First-principles data

| compound | symmetry | case | functional | result |
|---|---|---|---|---|
| HfZrIn₆ | I4mm, no. 107 | - | PET-MAD-S 1.6 (machine-learned potential) | average volume per atom 22.1 Å³ per atom |
| Sc3Zn | Pm-3m | - | PBEsol | softest optical mode frequency at q = 0 (negative if unstable) 132.8 cm^-1 |
| Ag₅FBr₄ | I4/mmm, no. 139 | - | WC | softest optical mode frequency at q = 0 (negative if unstable) -32.00 cm^-1 |
| Li₈SnGeO₈ | Amm2, no. 38 | - | LDA+U | effective mass of electrons 0.59 m_0 |
| Pd₁₀CdGaAs₂ | Pmmm, no. 47 | +1% biaxial strain in the (100) plane | r2SCAN+rVV10 | electronic DOS in a window of about ±0.4 eV centered on the Fermi energy 0.297 states/eV per atom |
| TaNbCo₄ | P3̄m1, no. 164 | P-3m1 order with 62% unlike pairs | HSE12s | electronic DOS in a window of about ±0.4 eV centered on the Fermi energy 0.421 states/eV per atom; DOS spin polarization near EF 8.88 %; largest on-site spin moment 2.328 μ_B |
| Pb₄CdS₄Te | I4/m, no. 87 | - | HSE06 | calculated E_gap 1.23 eV |
| TiTaMn₄ | P3̄m1, no. 164 | - | PBEsol | electronic DOS in a window of about ±0.4 eV centered on the Fermi energy 1.368 states/eV per atom; DOS spin polarization near EF 0.81 %; largest on-site spin moment 0.354 μ_B |
| ZnHg₂S₃ | Cc, no. 9 | - | Stillinger-Weber (force field) | compression modulus 71 GPa |
| ReB3 | R-3m | - | RPA@r2SCAN | E_f -0.07 eV/atom |
| carbonyl sulphide | R3m, no. 160 | - | PBEsol+D3(BJ) | shear modulus (VRH average) 3.79 GPa; Young's modulus (Voigt–Reuss–Hill average) 9.59 GPa; elastic modulus C11 10.33 GPa; elastic modulus C12 4.58 GPa; elastic modulus C13 0.52 GPa |
| Mo₃Co₃Pt₂ | Pmm2, no. 25 | - | r2SCAN | E_f 0.03 eV/atom |
| Pt₅Au | Cmmm, no. 65 | - | SevenNet-l3i5 (machine-learned potential) | E_f 0.04 eV/atom |
| Ti2Pt6B | Fm-3m | - | r2SCAN | 589 nm reflectivity 59.37 %; RI at 589 nm 4.347; Im(ñ) at 589 nm 3.769; RI at 193 nm 1.507; Im(ñ) at 193 nm 1.878 |
| TiSTe | P3m1, no. 156 | - | r2SCAN+rVV10 | average volume per atom 23.7 Å³ per atom |
| CTi2 | P-3m1 | on the lattice of CV2 | HSE06 | electronic DOS in a window of about ±0.2 eV centered on the Fermi energy 0.365 states/eV per atom; mean Fermi velocity ⟨vF⟩ 4.166 10⁵ m/s; shear modulus (VRH average) 125.1 GPa; Young's modulus (Voigt–Reuss–Hill average) 330.8 GPa; elastic modulus C11 626.0 GPa; elastic modulus C12 149.9 GPa |